First-principles data

orthorhombic In2IrSr (Cmcm) by rev-vdW-DF2 (remark: doubtful: it includes the strain energy of another functional's geometry) => ΔHf -0.42 eV per atom
rhombohedral LaRbSSe (R3m) by DFT-r2SCAN => ΔHf -2.15 eV per atom